First-principles data

crystal & symmetry & system & expt. & functional & remark & result \\
\hline
LaAlWO6 & P312 & - & - & HSE & - & computed largest energy gap near the Fermi level 4.656 eV; computed E$_{LUMO}$ − E$_{HOMO}$ 4.656 eV \\
GeBi4Te7 & P-3m1 & Se substituting for Te (site 3 of 4), 1 in 21 & undoped GeBi4Te7 (P-3m1): band gap 0.21 eV (electrical resistivity) & HSE & - & computed largest energy gap near the Fermi level 0.903 eV; computed E$_{LUMO}$ − E$_{HOMO}$ 0.903 eV \\
Zn7S6Se & Imm2 & neutral Zn vacancy (site 2 of 4), 28-atom cell & - & PBEsol+D3(BJ) & - & computed largest energy gap near the Fermi level 1.838 eV; computed E$_{LUMO}$ − E$_{HOMO}$ 0.000 eV \\
Ag$_3$SbS$_2$Se$_2$ & C2, No. 5 & substitutional Te impurity at the S site, sublattice concentration 1/8 & - & HSE & doubtful & computed largest energy gap near the Fermi level 0.769 eV \\
In7GaAs8 & Cmm2 & neutral As vacancy (site 4 of 4), 32-atom cell & - & r²SCAN & - & computed largest energy gap near the Fermi level 0.615 eV; computed E$_{LUMO}$ − E$_{HOMO}$ 0.000 eV \\
Al$_2$NP & Pmn2$_1$, No. 31 & neutral O in an interstitial position, 32-atom supercell & - & DSH & - & computed largest energy gap near the Fermi level 1.115 eV; computed E$_{LUMO}$ − E$_{HOMO}$ 1.115 eV \\
Si$_5$CGe$_4$ & I$\bar{4}$, No. 82 & - & - & SCAN & - & computed largest energy gap near the Fermi level 0.820 eV; computed E$_{LUMO}$ − E$_{HOMO}$ 0.820 eV \\
MgCd2Se3 & Cm & neutral Mg interstitial, 24-atom cell & - & r²SCAN+rVV10 & - & computed largest energy gap near the Fermi level 0.913 eV; computed E$_{LUMO}$ − E$_{HOMO}$ 0.339 eV \\
InGa$_3$TeSe$_3$ & P3m1, No. 156 & substitutional Bi impurity at the Te site, sublattice concentration 1/4 & - & HSEsol & - & computed largest energy gap near the Fermi level 0.318 eV; computed E$_{LUMO}$ − E$_{HOMO}$ 0.000 eV \\
LiZrNiIn & F-43m & neutral In-on-Ni antisite, 32-atom cell & - & HSE & doubtful & computed largest energy gap near the Fermi level 0.600 eV; total magnetic moment per cell 0.250 μ_B; maximum site-projected spin moment 0.020 μ_B \\
HgZn4SSe4 & R3m & As substituting for Se (site 1 of 4), 1 in 12 & - & EV93 & - & computed largest energy gap near the Fermi level 0.927 eV; computed E$_{LUMO}$ − E$_{HOMO}$ 0.000 eV \\
Rb$_2$ThCl$_2$I$_4$ & C2/m, No. 12 & - & - & HSE & - & computed largest energy gap near the Fermi level 4.149 eV; computed E$_{LUMO}$ − E$_{HOMO}$ 4.149 eV \\
Ca2Ga2O5 & Ima2 & - & - & PBE0 & - & computed largest energy gap near the Fermi level 4.744 eV; computed E$_{LUMO}$ − E$_{HOMO}$ 4.744 eV \\
InNbO$_4$ & Pnc2, No. 30 & substitutional Ge impurity at the In site, sublattice concentration 1/4 & - & r²SCAN & - & computed largest energy gap near the Fermi level 3.402 eV; computed E$_{LUMO}$ − E$_{HOMO}$ 0.000 eV \\
BaCu$_3$O$_4$ & Cmmm, No. 65 & substitutional Sb impurity at the Cu site (site 2 of 2), sublattice concentration 1/12 & - & HSE & doubtful: the cells may be in different spin or electronic states, so their differences needn't come from the stated change & computed largest energy gap near the Fermi level 2.152 eV; computed E$_{LUMO}$ − E$_{HOMO}$ 0.000 eV \\
CuHfNS & R$\bar{3}$m, No. 166 & substitutional P impurity at the S site, sublattice concentration 1/8 & - & HSE & - & computed largest energy gap near the Fermi level 1.177 eV; computed E$_{LUMO}$ − E$_{HOMO}$ 0.000 eV \\
Al$_7$P$_6$Sb & R3, No. 146 & - & - & PBEsol+D3(BJ) & - & computed largest energy gap near the Fermi level 1.311 eV; computed E$_{LUMO}$ − E$_{HOMO}$ 1.311 eV \\
Mg$_2$AlBiO$_6$ & R3, No. 146 & - & - & HSE & - & computed largest energy gap near the Fermi level 3.614 eV; computed E$_{LUMO}$ − E$_{HOMO}$ 3.052 eV \\
Si$_5$GeSn$_4$ & I$\bar{4}$m2, No. 119 & substitutional Al impurity at the Si site (site 3 of 3), sublattice concentration 1/15 & - & r²SCAN & - & computed largest energy gap near the Fermi level 0.380 eV; computed E$_{LUMO}$ − E$_{HOMO}$ 0.000 eV \\
Li$_4$CaSb$_2$ & R$\bar{3}$m, No. 166 & substitutional Cd impurity at the Li site (11-fold site), sublattice concentration 1/28 & - & HSE06+SOC & doubtful: the cells may be in different spin or electronic states, so their differences needn't come from the stated change & computed largest energy gap near the Fermi level 0.689 eV \\
RbLi2BiCl6 & R-3 & Sb substituting for Bi, 1 in 4 & - & GGA-PBEsol & - & computed largest energy gap near the Fermi level 3.279 eV; computed E$_{LUMO}$ − E$_{HOMO}$ 3.279 eV \\
scheelite-type ZrGeO$_4$ & - & - & - & r²SCANh & - & computed largest energy gap near the Fermi level 5.589 eV; computed E$_{LUMO}$ − E$_{HOMO}$ 5.589 eV \\
AlSCl & C2/m, No. 12 & substitutional P impurity at the S site, sublattice concentration 1/12 & - & HSE06+D3(BJ) & - & computed largest energy gap near the Fermi level 2.453 eV; computed E$_{LUMO}$ − E$_{HOMO}$ 1.958 eV; total magnetic moment per cell 1 μ_B; maximum site-projected spin moment 0.350 μ_B \\
In2SSe2 & - & As substituting for Se (site 1 of 2) in a sheet, 1 in 8 & - & HSE & - & computed largest energy gap near the Fermi level 1.275 eV; computed E$_{LUMO}$ − E$_{HOMO}$ 1.275 eV; total magnetic moment per cell 1 μ_B; maximum site-projected spin moment 0.515 μ_B \\